With M08-SO, we obtain for AuCaLaSSe2 (Cmcm, orthorhombic) a computed lowest direct band-gap energy E_dir of 3.924 eV.

With HSE06, we obtain for Al2CuIS3 (Cm, monoclinic) a computed energy gap of 2.8 eV.

Calculations on CInMo2 (R3m, rhombohedral) with GAM yield a computed energy gap of 0.0 eV.

With HSE06, we obtain for Ag2F3 (R-3c, rhombohedral) (started as R-3c) (remark: doubtful: the run may have ended in a false, metastable or unconverged electronic or spin state) a DOS near EF (about ±0.2 eV) of 0.296 states/eV per atom.

With HSE06+D3(BJ), we obtain for C24H12B2N4S4 (P-1, triclinic) (at 1 GPa) a computed lowest direct band-gap energy E_dir of 1.250 eV.

With PET-OMAD-S (machine-learned potential), we obtain for GePZr3 (Cm, monoclinic) (Cm order with 50% unlike pairs) a polycrystalline transverse sound velocity of 2.518 km s⁻¹ and a ΘD (elastic) of 312.1 K.

Calculations on W4Mo3 (I4/mmm) with PBEsol yield an average volume per atom of 16 Å3/atom.

Calculations on Cd6S5Te (R3, rhombohedral) (+0.5% uniaxial strain along [1-100]) with PBEsol yield a directionally averaged hole effective mass (harmonic mean) of 0.352 m₀, a strain-induced change in total energy of 0.051 meV atom⁻¹ and an applied uniaxial stress (σ > 0 for tension) of 0.230 GPa.